{"formula": "amorphous SiO2 after drying (1.4 free OH/nm², with strained, exposed Si)", "case": "band of the umbrella of CH3 bonded to Si (3 modes per cell) at the reacting site after the step O-H* + SiMe3(NMe2) → O-SiMe3* + HNMe2, 1.5 nm² cell", "xc": "r2SCAN+rVV10", "remark": "not checked against measurements; one small patch, and a learned potential made the glass; the product may have lower forms", "infrared band strength per cell for out-of-plane polarisation [km/mol]": 33}
{"formula": "Si(110) surface with all other sites capped by H", "case": "band of the Si-H stretch of SiH bonded to three Si (2 modes per cell) at the reacting site after the step SiH2Cl2(g) → SiH2Cl* + Cl* (at two bonded surface atoms (bare Ge and bare Ge)), 1.3 nm² cell", "xc": "r2SCAN+rVV10", "remark": "not checked against measurements; this method's intensities are noisy on Si and Ge, and weak ones by twofold or more; the product may have lower forms", "infrared band strength per cell for out-of-plane polarisation [km/mol]": 10}